Crystal & Case & Theory & Remark & In 3d5/2 core ionization energy (relative to the vacuum level of the surface with no adsorbate, calibrated using one experimental peak) [eV] \\
\hline
amorphous InGaZnO$_4$ with 6.9 OH groups/nm² & surface In atom (bonded to 4 O, and to 2 F of the adsorbate; 1.3 Å below the adsorbate-free surface's top heavy atom) beside reacted MoF6 (turned into F6MoO (with O from the slab, on In and Zn)), coverage 0.86 per nm² & PBEsol ΔSCF on r²SCAN+rVV10 geometries & its lab check passed, but had no case like this; one small patch, and a learned potential made the glass; the surface is metastable, as it has a lower form; its calibration, in a metal, may not carry over; other products may be lower & 449.66 \\
OH-terminated bixbyite In$_2$O$_3$(111) with a bridging OH density of 3.4 nm⁻² & surface In atom (bonded to 5 O; 1.5 Å below the adsorbate-free surface's top heavy atom) beside the adsorbed product of the step O-H* + Hf(NEtMe)4 → O-Hf(NEtMe)3* + HNEtMe, coverage 0.56 per nm² & r²SCAN ΔSCF on r²SCAN+rVV10 geometries & its lab check passed, but had no case like this; its calibration, in a metal, may not carry over; the product may have lower forms; less sure, as electrons probably drifted into a level that the hole pulls down & 448.63 \\
α-cristobalite SiO$_2$(101) surface with 2.4 OSi(CH3)3 and 2.4 OH groups per nm² & In atom (bonded to 3 C, and to O of the surface) of intact adsorbed InMe3, coverage 0.61 per nm² & r²SCAN ΔSCF on r²SCAN+rVV10 geometries & its lab check passed, but had no case like this; one of several forms of this termination; its calibration, in a metal, may not carry over & 448.70 \\